Calculated properties

crystal & space group & system & method & remark & result \\
\hline
Cu2Al3 & P-3m1 & Cu on Al's site paired with one Al vacancy & r²SCAN & not checked against measurements; its lowest form is Cu vacancy plus 2 × Cu on Al's site & binding energy (positive if they attract) (Cu vacancy and 2 × Cu on Al's site) 0.25 eV \\
clean (0001)-oriented α-Al$_2$O$_3$ surface & - & C atom (bonded to 3 H and C; 2.5 Å above the adsorbate-free surface's top heavy atom; one of 2 alike) of intact adsorbed AlEt3, coverage 0.73 per nm² & PBEsol ΔSCF on r²SCAN+rVV10 geometries & not checked against measurements; at best metastable, as a reacted form is lower & core-level C 1s binding-energy shift (relative to C bonded to 3 H and C in gaseous AlEt3) -0.21 eV \\
inward migration of N at the C54-TiSi$_2$(111) surface with Si termination & - & axes a < b < c, 1.5 N atoms/nm², from its most stable site on the surface to that up to 2.15 Å deep & rev-vdW-DF2 & not checked against measurements; the clean surface is partly reconstructed & overall barrier (without zero-point energy) 1.19 eV; zero-point correction to the barrier -0.03 eV; rate prefactor (300 °C) 7.5e+12 s⁻¹ \\
the gas-phase reaction RuCpH(CO)2 → RuCp(CO)2 + H & - & - & r²SCAN-D4//PBE0-D3(BJ) & not checked against measurements & bond dissociation enthalpy at 298 K 308.9 kJ/mol \\